Calculated properties

DFT (r2SCAN) gives Ga2NiZr2 (C2/m) a gallium 4p occupation number per atom of 2.5 and a Ga 4p-band center vs. E_F (occupied states) of -2.49 eV.

DFT (r2SCAN) gives PtSi (I4/mcm) (remark: metallic, and in good metals electrons carry most of the heat) an electronic thermal conductivity from the Wiedemann–Franz law at 300 K of 37 W/mK, a K/G of 3.32, a P-wave velocity V_P of 4.50 km/s, a sound velocity v_T (shear mode) of 2.09 km/s, an average speed of sound of 2.35 km/s, a Debye temperature θ_D of 259 K and a minimum phonon thermal conductivity of 0.66 W/mK.

DFT (r2SCAN) gives HfIr3Zr2 (Immm) an E_form of -1.01 eV atom⁻¹.

DFT (r2SCAN) predicts that Sr2MgAu2 (P4/mbm) has an average Bader volume of Sr of 20.3 Å³, an average Bader volume of Mg of 20.7 Å³ and an average Bader volume of Au of 39.6 Å³.

DFT (r2SCAN) predicts that BiLi2NpSe4 (P2/m) has a net spin moment of 0.50 μ_B/atom.

r²SCAN+rVV10 predicts that Ba3KS6U (R-3c) has a V/N of 28.9 Å³ per atom.

DFT (r2SCAN) gives CoGa4IrSc2 (Amm2) an E_form of -0.64 eV atom⁻¹.

DFT (r2SCAN) gives BiIn2Pd5 (I4/mmm) an average Bader volume of Pd of 17.7 Å³, an average Bader volume of In of 15.8 Å³ and an average Bader volume of Bi of 20.3 Å³.

r²SCAN+rVV10 gives Bi3CmS6 (P21/m) a calculated smallest valence-to-conduction band separation at the same k-point of 1.60 eV.

r²SCAN+U gives Ba2Fe2O5 (Imma) a single-crystal elastic constant C11 of 212 GPa, a single-crystal elastic constant C12 of 75.6 GPa, a single-crystal elastic constant C13 of 50.4 GPa, a single-crystal elastic constant C22 of 165 GPa, a single-crystal elastic constant C23 of 96.2 GPa and a single-crystal elastic constant C33 of 197 GPa.

DFT (r2SCAN) gives OsPdSb2Zr2 (I-42d) a principal EFG component V_zz at the Zr site of -4.25 ×10²¹ V/m², an EFG asymmetry (Zr) of 0.93, a Zr quadrupolar coupling constant C_Q (absolute value) of 18.1 MHz, a highest zero-field quadrupole resonance frequency of the Zr nuclei of 4.84 MHz, a principal EFG component V_zz at the Sb site of -3.07 ×10²¹ V/m² and an EFG asymmetry (Sb) of 0.86.

r²SCAN shifted to the HSE06 gap gives Ba2Cu5LaS6 (C2/m) a calculated absorption edge offset above E_g of 0.56 eV, a direct absorption edge (α = 10 μm⁻¹) of 3.04 eV, an absorption coefficient at 589 nm from direct transitions of 0.31 per μm and an ideal PCE at 0.5 μm absorber thickness (direct transitions only) of 13.3 %.